First-principles data

tetragonal perovskite barium titanium oxide, point defect Si$_{\mathrm{O}}$, Wyckoff 1b site, 2-fold coordinated by Ti, mean neighbour distance 2.05 Å
functional: DFT-r2SCAN
remark: the perfect host is probably unstable at 0 K
net atomic charge of Si from Bader analysis, defect charge state +4: 2.51 e
net atomic charge of Si from Bader analysis, defect charge state +2: 1.11 e

BN [F-43m], Si on N's site
functional: DFT-r2SCAN
net atomic charge of Si from Bader analysis, defect charge state -1: 2.68 e